the aqueous cleavage of the Ge-Si bond of Ge(SiH3)(OH)2-SiH3 (a cluster model of SiGe) by F⁻, no further explicit waters, etchant at 1 mol/L, associative path by LC-ωPBE-D3(BJ)/SMD//B3LYP-D4 (remark: this method missed its lab check; with so few waters the separated reactants lie too high, so the etchant seems too reactive) -> relative Gibbs energy of the post-reaction complex (25 °C, separated reactants as zero) -20.2 kJ/mol
a-InGaZnO4 cooled at a rate of 3 × 10¹² K/s, O atom (neighbours Ga at 1.87 Å (which has 4 O), Ga at 1.91 Å (5 O), Zn at 2.15 Å (4 O), Zn at 2.24 Å (3 O); 3.17 Å from the defect) at an O vacancy (charge 0; the missing O was bonded to 1 Ga and 3 Zn; nearest metals Ga at 1.6 Å, Zn at 1.8 Å, Zn at 1.8 Å, Zn at 3.1 Å and Ga at 3.4 Å) by LAK with a full core hole on r2SCAN geometries (remark: such values missed their lab check; a learned potential made the glass) -> O K-edge onset energy relative to that of the same atom in the defect-free cell -0.01 eV, O K-edge XAS centroid shift vs. the same atom in the defect-free structure 0.00 eV
amorphous SiO2 surface with OH at an areal density of 4.1 nm⁻², C atom (in C2H5; bonded to 2 H and C, and to Si of the surface) of reacted AlEt3 (split into C4H10Al (on O) and C2H5 (on Si)), adsorption density 0.69 nm⁻² by r2SCAN on r2SCAN+rVV10 geometries (remark: one small patch, and a learned potential made the glass; the surface is metastable, as it has a lower form; other products may be lower) -> ground-state partial charge on C from Bader analysis -0.74 e, Q_Bader of C (final state, incl. core-hole charge) -1.42 e, gain in QTAIM electron population of the adsorbate due to the core hole (exaggerates the charge transfer) 0.23
hydroxylated monoclinic ZrO2(-111), with 4.5 bridging OH per nm², reaction Ru(EtCp)(NC4H4) → Ru(NC4H4)* + EtCp* (Ru(EtCp)(NC4H4) = (ethylcyclopentadienyl)(pyrrolyl)ruthenium), 1.33 nm² cell, gas at 10 Pa by transition-state theory on rev-vdW-DF2//r2SCAN+rVV10 (remark: this method missed its lab check on sticking probabilities; with estimated vibrations) -> log10 of the rate constant from the adsorbed state in s⁻¹ at 250 °C -14.2
[Ga(H2O)6]3+ + C3H10N2 = [Ga(C3H10N2)(H2O)4]3+ + 2 H2O (aqueous), ligand, in any protonation state: 1,3-diaminopropane by DLPNO-CCSD(T)/CBS//B3LYP-D4 plus ωB97M-V/SMD solvation with no outer waters (remark: the same calculation in ωB97M-V/SMD missed its lab check; the method's mean absolute error on like measurements is 9.5 log units) -> decadic logarithm of the complexation constant at 25 °C 19.4
amorphous Al2O3 on amorphous InGaZn4O7, In atom (bonded to 6 O at 2.13 to 2.31 Å; 6.2 Å into the amorphous InGaZn4O7 from the interface) in a stack by HSE06 ΔSCF (remark: atoms' shifts narrowly missed their lab check; one small model of the interface) -> In 3d BE shift (reference: mean peak position inside the amorphous InGaZn4O7 film) -0.30 eV
aqueous [Ru(C6H5N3)(OH)(H2O)4]²⁺, octahedral, doublet, ligand bound by 1 ring N, protonated at ring N; ligand, in any protonation state: benzotriazole by B3LYP-D4/C-PCM with no outer waters -> d(Ru–N_ring) 2.027 Å, bond distance between ruthenium and the hydroxyl oxygen 1.914 Å, distance from Ru to the nearest coordinated water oxygen 2.063 Å, length of the longest ruthenium–water bond 2.141 Å
gas-phase reaction Ir(cod)Cp → Ir(cyclo[CH2CH2CHCHCH2CHCHCH])Cp + H, cod: 1,5-cyclooctadiene by r2SCAN-D4//PBE0-D3(BJ) (remark: not checked against measurements) -> enthalpy change for the reaction at 298 K 359.4 kJ/mol
fcc Cu, Zr–vacancy pair moving on the Cu sublattice, path: the lowest for long-range travel by RPBE (remark: the same calculation in PBEsol missed its lab check) -> pressure derivative of the migration barrier, dE_m/dP 2.9 Å^3, minimum ∂E_m/∂ε_biax over orientations, (111) plane, tensile strain positive -42 meV/%, dE_m/dε for in-plane biaxial strain, (111) plane (ε > 0 in tension, max. over orientations) -16 meV/%, smallest signed change in migration barrier per unit tensile strain over all orientations, uniaxial stress along [100] -58 meV/%, max. dE_m/dε over orientations (uniaxial stress ∥ [100], tensile ε > 0) 42 meV/%
unsupported (101) nanosheet comprising 8 cationic layers of orthorhombic Pca21-Hf0.5Zr0.5O2, polar c axis, layer-by-layer Hf/Zr ordering, 3 adsorbed H2O per face per 37 Å² surface unit cell by r2SCAN+rVV10 (remark: not checked against measurements; it may have no barrier to the lower form; only metastable) -> average bond distance in metal layer 1 counting from the positively polarised surface 2.123 Å, average bond distance in metal layer 2 counting from the positively polarised surface 2.136 Å, average bond distance in metal layer 3 counting from the positively polarised surface 2.136 Å, average bond distance in metal layer 4 counting from the positively polarised surface 2.125 Å, average bond distance in metal layer 5 counting from the positively polarised surface 2.131 Å, average bond distance in metal layer 6 counting from the positively polarised surface 2.127 Å
the gas-phase dissociative ionization e⁻ + GeH2F2 → GeHF2⁺ + H + 2 e⁻ by r2SCAN-D4//ωB97X-D3(BJ) (remark: not checked against measurements) -> thermodynamic energy threshold E_thr at 0 K 12.48 eV
reaction MoO2Cl2* + SiCl3* → MoO2Cl* + SiCl4* on Mo/Si-terminated tetragonal MoSi2(110) by harmonic transition-state theory on optB88-vdW//rev-vdW-DF2 (remark: the same calculation in rev-vdW-DF2 missed its lab check on barriers) -> log10(k_f/s⁻¹) at 200 °C, per site at unit coverages 5.5, log10(k_f/s⁻¹) at 300 °C, per site at unit coverages 6.9, log10(k_f/s⁻¹) at 400 °C, per site at unit coverages 7.8, log10 of the site-normalized backward rate constant in s⁻¹ at unit coverages, 300 °C 10.4
clean ruthenium (0001) surface, reaction [C4H7O]* + Hf(MeCp)2Me(OMe) → Me* + [C4H7O]Hf(MeCp)2(OMe)* (Hf(MeCp)2Me(OMe) = methoxo(methyl)bis(methylcyclopentadienyl)hafnium) at a full inhibitor layer of butanal (bound by butanal → C4H7O* + ½ H2; 3.8 per nm²), 1.57 nm² surface unit cell, gas-phase pressure of 10 Pa by transition-state theory on r2SCAN+rVV10 (remark: not checked against measurements; an unconfirmed saddle; with estimated vibrations) -> Arrhenius E_a of the reaction from the adsorbed state at 250 °C 1.36 eV, log10 of the attempt frequency for reaction from the adsorbed state in s⁻¹ at 250 °C 10.5, log10 of the rate constant from the adsorbed state in s⁻¹ at 250 °C -2.6, log10(forward TOF / s⁻¹) at 250 °C, without the back reaction -10.2
Mo in Im-3m, free-standing 1.37 nm thick (111) film, 15 atomic layers, 300 K, current along [1-21] by r2SCAN (remark: not checked against measurements) -> ballistic conductance normalised to width 8.26 G₀/nm, ballistic Landauer conductance per cross-sectional area G/A 0.469 ×10¹⁵ S/m², ballistic conductance per unit area normalised by its bulk value 0.393, conductivity normalised by its bulk value at the same constant τ 0.126
amorphous Si3N4 with NH2 and NH (rearranged, 2.6 NH2/nm² replaced by Br), surface unit cell of 1.16 nm² by HSE06//r2SCAN+rVV10 (remark: one patch of a glass that a learned potential made) -> vacuum potential energy step change from the unmodified surface, relative to the deep-slab potential 0.95 eV
amorphous In-Ga oxide (In:Ga = 1:5), O atom (neighbours Ga at 1.83 Å (which has 5 O), Ga at 1.89 Å (4 O), Ga at 1.99 Å (6 O)), defect-free, quenched sample 2 by HSE06 ΔSCF on r2SCAN geometries (remark: not checked against measurements; a learned potential made the glass) -> XPS chemical shift ΔE_b of the O 1s level relative to its mean in the defect-free film -0.35 eV
SiH3(NMe2) adsorbed on hydroxylated bixbyite In2O3(111), with 3.4 bridging OH per nm², molecular adsorption, coverage 0.56 nm⁻² by rev-vdW-DF2//r2SCAN+rVV10 (remark: not checked against measurements; a bond of the surface opens) -> electronic adsorption energy ΔE_ads, exothermic negative -1.05 eV
reaction EtCpH* → (EtCp)* + H* on Al/Ir-terminated IrAl(110), EtCpH: 1-ethylcyclopentadiene by harmonic transition-state theory on r2SCAN+rVV10//rev-vdW-DF2 (remark: the same calculation in rev-vdW-DF2 missed its lab check on barriers) -> log10 of the forward rate constant in s⁻¹ at 200 °C 3.6, log10 of the forward rate constant in s⁻¹ at 300 °C 5.3, log10 of the forward rate constant in s⁻¹ at 400 °C 6.5, log10 of the site-normalized backward rate constant in s⁻¹ at unit coverages, 300 °C 3.5, log10 of the reactive uptake coefficient per gas-surface collision at T = 300 °C 0.0
the reaction Mo(N(CH3)2)4* + H* → Mo(N(CH3)2)3* + HN(CH3)2* on Si-terminated Mo3Si(110) by harmonic transition-state theory on r2SCAN+rVV10//rev-vdW-DF2 (remark: the same calculation in rev-vdW-DF2 missed its lab check on barriers; an adsorbed state has a lower form, perhaps behind a barrier; the program warned about an electronic state; only an estimate, as no saddle converged) -> log10(k_f/s⁻¹) at 200 °C, per site at unit coverages 3.3, log10(k_f/s⁻¹) at 300 °C, per site at unit coverages 5.1, log10(k_f/s⁻¹) at 400 °C, per site at unit coverages 6.4
the reaction Nb(CH3)3Cl* → Nb(CH3)2Cl* + CH3* on Si-terminated NbSi2(10-12) by harmonic transition-state theory on r2SCAN+rVV10//rev-vdW-DF2 (remark: the same calculation in rev-vdW-DF2 missed its lab check on barriers; the path may rise further; the barrier may be too low, as DFT didn't follow the whole path; only an estimate, as no saddle converged) -> log10 of the forward rate constant in s⁻¹ at 200 °C 11.9, log10 of the forward rate constant in s⁻¹ at 300 °C 12.0, log10 of the forward rate constant in s⁻¹ at 400 °C 12.1
HfO2 (Pca2₁) doped with Ti at 12.5% of the cation sublattice, mechanically free, single Hf28Ti4O64 SQS, monodomain, long axis as 1, polarization as 3, sign of P taken from the fluorite reference by r2SCAN (remark: not checked against measurements; functionals disagree widely) -> piezoelectric modulus e33 -2.10 C m⁻²
chlorinated monoclinic HfO2(-111), with 9.2 Cl per nm², reaction Hf(HCOO)* + Cl* + HCOOH(g) → Hf(HCOO)2* + HCl(g) at a top Hf atom (originally bonded to 4 O and 3 Cl), 1.31 nm² cell by RPBE//r2SCAN+rVV10 (remark: not checked against measurements; a state may be metastable; includes the strain of a crowded layer; may include a rearrangement of the surface) -> ligand-uptake reaction energy -0.16 eV
free pair of neutral carbon and cadmium atoms, lowest electronic state found, relative to the separated-atom limit by scalar-relativistic r2SCAN (remark: not checked against measurements) -> V(r = 1 Å) 44.86 eV, V(r = 1.1 Å) 28.63 eV, V(r = 1.2 Å) 18.20 eV, V(r = 1.3 Å) 11.33 eV, V(r = 1.4 Å) 6.757 eV, V(r = 1.5 Å) 3.721 eV
trivalent carbon defect bonded to three silicon atoms near the interface of SiO2 on the polar faces of 4H-SiC, 0.8 Å into the 4H-SiC from interface 2, the C face, (000-1), of 4H-SiC against SiO2, total charge 0, reaction: C• + HF → C-F + H by LC-ωPBE (remark: one path at one site in one model; not checked against measurements) -> activation energy of the forward reaction 3.07 eV, reverse barrier 1.19 eV, energy of reaction (final minus initial state) 1.88 eV
a-Al2O3 slab with 7.2 surface OH per nm², reaction [C2H3O2]* + Mo(PhEt)2 → [C2H3O2]Mo(PhEt)* + PhEt (Mo(PhEt)2 = bis(ethylbenzene)molybdenum) at a full inhibitor layer of acetic acid (bound by AcOH + OH* → C2H3O2* + H2O; 5.4 per nm²), less one molecule per cell,, 1.11 nm² surface unit cell by r2SCAN+rVV10 (remark: an unconfirmed saddle; one patch of a glass that a learned potential made; the reference layer relaxed to a lower form; the slab has a lower form) -> Mo–O distance between the reacting atoms in the transition state 2.62 Å, TS Mo–C distance (reacting, shortest of 6) 2.26 Å, d(Mo–C)_TS, longest of 6 reacting pairs 2.98 Å
loss of one F atom from adsorbed AlF2 to the Al/Co-terminated CoAl(110) surface, leaving AlF* and F* by RPBE//rev-vdW-DF2 (remark: this method puts whole depositions too far uphill) -> ΔE_r (each adsorbed species calculated separately) 0.60 eV
Al/Ta co-substituted rutile TiO2 (1 Al and 1 Ta per 8 f.u., each replacing one Ti), most stable candidate in the search, 0% biaxially strained (001) layer with Cm symmetry, rutile prototype axes with b ≥ a, monodomain at 0 K with no strain relaxation by PBEsol (remark: the same calculation in r2SCAN+rVV10 missed its lab check; the cell is polar, so this may be a frozen ferroelectric's response; undoped rutile TiO2 comes out much too soft) -> average total (electronic + ionic) dielectric constant 119, total (electronic + ionic) out-of-plane dielectric constant 108, static k-value in the a direction 124, static permittivity ε_b 124, c-axis static dielectric constant 108
Bi6/W(110), lowest-energy structure found, unreacted with the surface by r2SCAN+rVV10 (remark: this method missed its lab check) -> island binding energy per atom with respect to well-separated adatoms (> 0 if bound) -0.04 eV, energy cost of splitting off one atom as an isolated adatom 0.16 eV, average energy per atom needed to remove all atoms of the cluster from the surface to vacuum as free atoms 4.40 eV, dissociation energy into adsorbed 3-atom and 3-atom clusters 0.32 eV
gaseous tris(methylcyclopentadienyl)scandium (Sc(MeCp)3), C atom (bonded to 3 C and Sc; one of 3 alike), isolated molecule by r2SCAN+rVV10 -> smallest bonded C–C distance 1.41 Å, d_max(C–C) 1.49 Å, r(C-Sc) 2.61 Å
gaseous Ti(N(CH3)2)3(HCOO) by ωB97X-D3(BJ) -> permanent dipole moment 1.25 D
gas-phase reaction Hf(NMe2)3(NiPr2) → Hf(NHiPr)(NMe2)3 + propene by transition-state theory on r2SCAN-D4//PBE0-D3(BJ) (remark: not checked against measurements) -> log10 of the first-order rate coefficient at the high-pressure limit, in s⁻¹, at 200 °C -17.3, log10 of the first-order rate coefficient at the high-pressure limit, in s⁻¹, at 300 °C -12.0, log10 of the first-order rate coefficient at the high-pressure limit, in s⁻¹, at 400 °C -8.2
gaseous Fe(CO)4(PEt3) by ωB97M-V//PBE0-D3(BJ) -> ground-state spin multiplicity, M = 2S + 1 1